{"compound": "gaseous In(CF3)3⁻", "system": "doublet, anion of: tris(trifluoromethyl)indium", "method": "ωB97X-D3(BJ)", "indium–carbon distance (centre to ligand) [Å]": 2.266, "θ_min(C–In–C) [°]": 105, "maximum C-In-C angle [°]": 106}
{"compound": "gaseous InMe2(NHMe)⁺", "system": "doublet, cation of: dimethyl(methylamido)indium", "method": "ωB97X-D3(BJ)", "indium–carbon distance (centre to ligand) [Å]": 2.094, "In–N interatomic distance [Å]": 2.324, "bond angle ∠(C–In–C) [°]": 159, "C–In–N interatomic angle [°]": 100}
{"compound": "gaseous InEt2Cl", "system": "name: chlorodiethylindium", "method": "ωB97X-D3(BJ)", "indium–carbon distance (centre to ligand) [Å]": 2.135, "In–Cl interatomic distance [Å]": 2.366, "bond angle ∠(C–In–C) [°]": 140, "C–In–Cl interatomic angle [°]": 110}
{"compound": "gaseous In(nBu)Cl2", "method": "PBE0-D3(BJ)", "interatomic distance between the central indium atom and the carbon atom of the ligand [Å]": 2.146, "interatomic distance between the central indium atom and the chlorine atom of the ligand [Å]": 2.327, "intrinsic atomic orbital (IAO) charge of the central In atom [e]": 0.96, "atoms-in-molecules (AIM) charge of the central In atom [e]": 1.43}